Computed values

In3AuCo2Ni4 (Pm) / hybrid DFT (HSE06) (remark: doubtful) / energy of mixing ΔE_mix (reference states: Ni4Au3In3 and Ni4Co3In3, both in space group P2/m): -23.30 meV atom⁻¹
3R-MoS2 (R3m), molybdenum-site bismuth, substitution level 1/12 / rVV10 / net spin magnetization integrated over the cell: 0.995 μB / largest atomic spin magnetic moment: 0.165 μB
ordered In0.5Al0.5P0.5Sb0.5 (Pmm2), neutral missing indium atom (site 1 of 3), calculated in a cell of 24 atoms / DFT (PBEsol) (remark: doubtful) / net spin magnetization integrated over the cell: 0.100 μB / largest atomic spin magnetic moment: 0.018 μB
Ca3AgIn2 (P4/mmm), (110) surface, 13.1 Å film / vdW-DF3-opt2 (remark: doubtful) / density of states N(E) averaged over approximately E_F ± 0.2 eV: 0.594 states/eV per atom
NbTa2Hf3C6 (P-1), neutral niobium on the hafnium site (site 1 of 2), calculated in a cell of 24 atoms / DFT (r2SCAN) / density of states N(E) averaged over approximately E_F ± 0.4 eV: 0.274 states/eV per atom
Sr2GdRuO6 (P21/c), neutral Sr-on-Gd antisite, 40-atom cell, from the pure elements / SevenNet-l3i5 (machine-learned potential) (remark: not the ground state) / formation enthalpy: 3.0 eV
La3P2 (R-3m), (11-20) facet, slab thickness = 6.2 Å / hybrid DFT (HSE06) / E_vac − E_F: 2.8 eV
Pt8Ge (I4/mmm), (100) facet, slab thickness = 4.1 Å / r2SCAN+SOC / E_vac − E_F: 5.1 eV
Ir2PtNiAl4 (P4mm), (110) surface, 10.4 Å film / DFT (r2SCAN) / surface formation energy: 1.8 J/m2
Mo3Ti5 (P4/mmm) / DFT (LDA) (remark: doubtful: it includes the strain energy of another functional's geometry) / E_form: -0.1 eV/atom
V5Nb3 (Cmmm), (100) facet, slab thickness = 7.8 Å / DFT (r2SCAN) / surface formation energy: 2.5 J/m2
BaTeSe (Imm2), (010) facet, slab thickness = 11.0 Å / DFT (PBEsol) / surface formation energy: 0.4 J/m2